3C-gallium(III) phosphide; GW (G0W0 from PBEsol); calculated smallest direct gap: 2.411 eV; vs measured: smallest direct gap 2.74 eV (gap at the Γ point)
tetragonal MgSnO2 (magnesium tin oxide) (P4mm, no. 99); PBE0@PBE; calculated smallest direct gap: 3.596 eV